Relaxed structures from a DFT study of Ca on Ga's site next to interstitial Li in GaN (P63mc)

They can include metastable forms, forms that only their symmetry keeps from distorting, and reference structures, such as a clean host or a free molecule. Many lattices were held, and may come from another functional. Learned potentials proposed many of the starting structures, and made any amorphous part.

A supercell with the defect (1 Ca, 77 Ga, 1 Li and 78 N atoms), relaxed in r2SCAN:
157
Lattice="11.1438 -2.7574 5.1846 -1.592 -8.2721 10.3692 6.3679 -5.5148 -10.3692" pbc="T T T"
N 7.959 -6.429 -8.415
Ga 6.374 -7.346 -7.773
N 6.372 -7.358 -5.823
N 12.732 -7.355 -5.82
N 9.549 -7.333 -5.779
N 4.778 -4.597 -5.823
Ga 6.363 -9.192 -5.167
Ga 4.779 -6.442 -5.197
Ga 7.953 -6.433 -5.17
Ga 11.144 -6.438 -5.168
N 4.772 -6.456 -3.259
N 6.397 -3.662 -3.264
N 6.365 -9.199 -3.221
N 9.553 -9.194 -3.233
N 12.745 -9.184 -3.216
N 15.921 -9.189 -3.23
N 7.952 -6.432 -3.218
N 11.149 -6.435 -3.215
N 3.22 -3.656 -3.199
Ga 4.772 -10.11 -2.588
Ga 7.965 -10.114 -2.594
Ga 11.146 -10.105 -2.597
Ga 14.333 -10.113 -2.596
Ga 6.362 -7.363 -2.591
Ga 9.548 -7.358 -2.598
Ga 12.745 -7.347 -2.581
Ga 15.918 -7.349 -2.591
Ga 4.844 -4.623 -2.61
Ga 7.966 -4.59 -2.591
N 5.021 -4.733 -0.732
N 3.182 -1.566 -0.73
N 6.339 -12.809 -0.636
N 4.766 -10.099 -0.637
N 7.978 -10.116 -0.636
N 11.156 -10.1 -0.637
N 14.331 -10.117 -0.647
N 3.191 -7.351 -0.64
N 6.396 -7.408 -0.645
N 9.555 -7.355 -0.637
N 12.75 -7.343 -0.622
N 8.026 -4.587 -0.645
N 11.162 -4.595 -0.648
Ga 7.968 -11.951 -0.009
Ga 14.332 -11.951 0.002
Ga 4.755 -11.929 0.004
Ga 11.166 -11.948 -0.031
Ga 3.182 -9.187 0
Ga 6.381 -9.218 -0.002
Ga 9.559 -9.191 -0.006
Ga 12.748 -9.19 -0.016
Ga 4.825 -6.462 -0.009
Ga 7.949 -6.425 -0.042
Ga 11.143 -6.429 -0.017
Ga 14.346 -6.422 0.012
Ca 3.193 -3.676 -0.047
Ga 6.419 -3.693 -0.011
Ga 1.595 -0.857 -0.004
N 11.145 -12.018 1.924
N 12.721 -9.208 1.94
N 7.893 -6.4 1.917
N 11.119 -6.437 1.941
N 9.544 -14.716 1.952
N 14.322 -11.951 1.955
N 4.771 -11.944 1.956
N 7.965 -11.948 1.95
N 3.181 -9.186 1.951
N 6.375 -9.196 1.953
N 9.572 -9.181 1.973
N 1.581 -6.436 1.965
N 4.764 -6.434 1.951
N 6.361 -3.673 1.952
N 9.555 -3.681 1.96
N 3.177 -3.681 2.19
Ga 11.151 -10.229 2.508
Ga 9.447 -7.286 2.503
Ga 12.767 -7.333 2.526
Ga 6.366 -12.867 2.588
Ga 9.536 -12.895 2.591
Ga 12.748 -12.895 2.592
Ga 4.774 -10.107 2.585
Ga 7.961 -10.115 2.593
Ga 14.329 -10.109 2.589
Ga 6.336 -7.358 2.589
Ga 3.181 -7.348 2.597
Ga 1.586 -4.596 2.643
Ga 4.775 -4.597 2.633
Ga 7.945 -4.571 2.592
Ga 11.149 -4.593 2.595
Ga 3.177 -1.838 2.634
Ga 6.356 -1.843 2.59
Li 11.003 -8.347 3.756
N 12.492 -7.487 4.444
N 14.317 -15.619 4.547
N 6.363 -12.875 4.538
N 9.546 -12.876 4.544
N 12.73 -12.863 4.543
N 1.598 -10.106 4.544
N 4.769 -10.109 4.53
N 7.922 -10.135 4.545
N 11.099 -10.126 4.519
N 6.356 -7.362 4.541
N 9.511 -7.38 4.516
N 3.181 -7.344 4.546
N 7.965 -4.599 4.546
N 11.146 -4.578 4.55
N 1.57 -4.61 4.592
N 4.8 -4.606 4.589
Ga 12.726 -14.705 5.185
Ga 7.948 -11.971 5.185
Ga 11.131 -11.961 5.18
Ga 4.782 -11.945 5.169
Ga 3.19 -9.183 5.173
Ga 6.344 -9.196 5.187
Ga 9.458 -9.243 5.249
Ga 12.744 -9.236 5.215
Ga 1.587 -6.442 5.203
Ga 4.774 -6.437 5.2
Ga 7.938 -6.438 5.178
Ga 11.104 -6.395 5.215
Ga 3.184 -3.68 5.166
Ga 6.376 -3.675 5.202
Ga 9.55 -3.667 5.187
N 12.736 -14.701 7.138
N 7.968 -11.95 7.132
N 11.144 -11.946 7.131
N 3.21 -9.175 7.109
N 6.372 -9.193 7.137
N 4.785 -6.433 7.148
N 7.961 -6.436 7.128
N 9.54 -9.195 7.164
N 1.592 -6.443 7.151
N 11.136 -6.434 7.151
Ga 9.553 -12.867 7.775
Ga 12.737 -12.865 7.775
Ga 4.774 -10.111 7.775
Ga 7.946 -10.122 7.795
Ga 11.141 -10.115 7.786
Ga 1.6 -10.04 7.762
Ga 3.191 -7.351 7.781
Ga 6.373 -7.357 7.775
Ga -0.007 -7.348 7.785
Ga 9.545 -7.347 7.789
N 4.778 -10.11 9.728
N 7.965 -10.11 9.739
N 11.141 -10.109 9.73
N 6.384 -7.359 9.725
N 9.551 -7.352 9.735
N 3.213 -7.31 9.726
Ga 7.993 -11.947 10.378
Ga 11.147 -11.945 10.361
Ga 6.367 -9.197 10.37
Ga 9.552 -9.189 10.375
Ga 3.191 -9.148 10.358
N 11.125 -11.937 12.299
N 6.367 -9.207 12.323
N 9.545 -9.188 12.324
Ga 7.96 -10.115 12.964
